Simulation summary

With r2SCAN with a full core hole, we obtain for the O atom (of those within 4 Å) whose 1s level changes most at an O vacancy (charge 0) in amorphous In-Ga-Zn-O (In:Ga:Zn = 2:1:1) (remark: such values missed their lab check; a learned potential made the glass; some sites may ionize in a larger cell; some sites include a lasting rearrangement of the glass) a shift of the onset of the O K-edge absorption (relative to the same atom without the defect, highest of 33 sites) of 0.38 eV, a scatter (1σ) of the shift of the onset of the O K-edge absorption (over 33 sites) of 0.34 eV, a shift of the onset of the O K-edge absorption (relative to the same atom without the defect, mean over the 4 sites where it's bonded to 2 In and 1 Ga) of -0.29 eV, a shift of the onset of the O K-edge absorption (relative to the same atom without the defect, mean over the 6 sites where it's bonded to 2 In, 1 Ga and 1 Zn) of -0.10 eV and a shift of the onset of the O K-edge absorption (relative to the same atom without the defect, mean over the 3 sites where it's bonded to 3 In) of -0.53 eV. With r2SCAN-D4/SMD//B3LYP-D4 with no outer waters, we obtain for the aqueous conversion of [Ru(HO2)2(H2O)4]²⁺ (octahedral, triplet, ligand bound by 2 O, protonated at O ×2) to [Ru(HO2)2(H2O)4]²⁺ (octahedral, singlet, ligand bound by 2 O, protonated at O ×2) (ligand, in any protonation state: peroxide) (remark: not checked against measurements; a ligand is largely a radical, so the oxidation state is only formal) a standard Gibbs energy change at 25 °C of -25.9 kJ/mol. With r2SCAN, we obtain for Bi interstitial in a-TiSi (relaxed from the largest voids, mean over sites) (remark: this method missed its lab check; a learned potential made the glass; single hops understate the barrier to diffusion) a barrier of the easiest single hop of 1.94 eV and a solution energy at the easiest hop's saddle (against bulk Bi) of 3.68 eV. With optB86b-vdW on r2SCAN geometries, we obtain for vacancy-mediated Cu diffusion in iridium monosilicide (Pnma, orthorhombic) (on Si's site, paired with a vacancy of Si, axes b < a < c, rich limits set by the pure elements or spontaneous vacancies, ignoring other compounds) (remark: the same calculation in r2SCAN missed its lab check; diffusion in real samples may be far faster) an activation energy of diffusion with equilibrium vacancies (Ir-rich) of 2.63 eV and an activation energy of diffusion with equilibrium vacancies (Si-rich) of 3.92 eV. With rev-vdW-DF2, we obtain for the band of the Hf-O stretch of OH bonded to Hf (mixed with the Ti-O stretch of O bonded to C, Hf and Ti; Hf-O stretch of O bonded to Hf and Ti; 2 modes per cell) at the reacting site after the step Hf-O-H* + Ti(OMe)4 → Hf-O-Ti(OMe)3* + MeOH (earlier: HfCl4 binds at O-H and loses Cl as HCl, then H2O replaces the grafted group's Cl with OH, releasing HCl (three times)) on hydroxylated α-cristobalite SiO2(101) (single silanols, 4.9 OH/nm²) (1.6 nm² cell) (remark: the product may have lower forms) a mean length of the stretching bonds of 2.059 Å. With r2SCAN+rVV10//rev-vdW-DF2, we obtain for Al(C2H5)3Cl adsorbate on D0₂₃-type ZrAl3(110), Al termination (remark: the same calculation in rev-vdW-DF2 missed its lab check) a formation energy (against Al(s), CH4(g), HCl(g) and H2(g)) of 2.01 eV. Calculations on WF6(ads) on bare monoclinic-phase WO3(001) (coverage 0.92 per nm², intact) with r2SCAN+rVV10 yield a net Bader charge on the adsorbate of 0.00 e and a vacuum level shift on adsorption of -0.54 eV. Calculations on the reaction SiH2OCH(CH3)2* → SiHOCH(CH3)2* + H* on Si/Ti-terminated C54-TiSi2(131) (axes a < b < c) with harmonic transition-state theory on r2SCAN+rVV10//rev-vdW-DF2 (remark: the same calculation in rev-vdW-DF2 missed its lab check on barriers) yield a log10 of the forward rate constant in s⁻¹ (200 °C) of 5.8, a log10 of the forward rate constant in s⁻¹ (300 °C) of 7.2, a log10 of the forward rate constant in s⁻¹ (400 °C) of 8.2 and a log10 of the backward rate constant in s⁻¹ (300 °C, per site at unit coverages) of 7.6. With harmonic transition-state theory on r2SCAN+rVV10//rev-vdW-DF2, we obtain for the reaction SiH4* → SiH3* + H* on Ru(0001) precovered with 11.8 F per nm² (1.02 nm² cell) (remark: the same calculation in rev-vdW-DF2 missed its lab check on clean surfaces' barriers; an adsorbed state may be short-lived; the barrier may be too high, as the path starts above the reactants' lowest state; the layer rearranges into a higher form than its reference, and a lower one may exist; a lower path, on which other bonds change too, may exist; the barrier may be too low, as DFT didn't follow the whole path) a log10 of the backward rate constant in s⁻¹ (300 °C, per site at unit coverages) of 9.9. With RPBE at r2SCAN's lattice, we obtain for N on O's site next to Sr on Hf's site in HfZrO4 (Pc) (polar orthorhombic phase, Hf and Zr in alternate (001) planes, charge +2, at a 3-fold site of O, C1 symmetry) a mean distance from N to 2 O neighbours (for the defect's N) of 1.360 Å. With HSE06 on r2SCAN geometries, we obtain for an O atom (bonded to 1 In and 2 Ga; 3.37 Å from the defect) at interstitial H (charge -1; as H on metal; nearest metals Zn at 1.6 Å, Ga at 1.8 Å, Ga at 2.6 Å, Ga at 3.2 Å and In at 3.2 Å) in amorphous In-Ga-Zn-O (In:Ga:Zn = 1:2:1) (remark: such values missed their lab check; a learned potential made the glass; usually not the lowest form at this charge; includes a lasting rearrangement of the glass) a quadrupole coupling C_Q of ¹⁷O of -4.47 MHz. Calculations on a vanadium atom occupying a Ge lattice site in argutite (germanium dioxide) (net spin 1 μB at charge 0 and 2 μB at charge -1) with HISS (remark: such values missed their lab check) yield a vertical emission energy if radiative (electron capture at charge 0) of 1.18 eV, a vertical photoionization energy (electron release from charge -1) of 3.16 eV, a vertical emission energy if radiative (hole capture at charge -1) of 1.88 eV and a vertical photoionization energy (hole release from charge 0) of 3.85 eV.